DFT results

crystal; symmetry; case; theory; remark; result
TiWCo3Al3; P-4m2, tetragonal; neutral vacant titanium site (Va(Ti)), 32-atom host supercell; r2SCAN+rVV10; -; "D(E) averaged from about 0.4 eV below to about 0.4 eV above EF 0.646 states/eV per atom; spin polarization P close to the Fermi level -22.23 %; total spin moment per cell 22.69 μB; maximum spin magnetic moment on a single atom 1.842 μB"
Zr3IrGa5; P31m, trigonal; neutral vacant zirconium site (Va(Zr)), 27-atom host supercell; r²SCAN; -; D(E) averaged from about 0.4 eV below to about 0.4 eV above EF 0.307 states/eV per atom
CaNiGa6; P4/mmm, tetragonal; -; HLE17; doubtful: the average over energy may be far from the value at the Fermi level itself, and can even change the other way; D(E) averaged from about 0.4 eV below to about 0.4 eV above EF 0.283 states/eV per atom
NiSi2; Fm-3m, cubic; -; TASK; -; D(E) averaged from about 0.4 eV below to about 0.4 eV above EF 0.245 states/eV per atom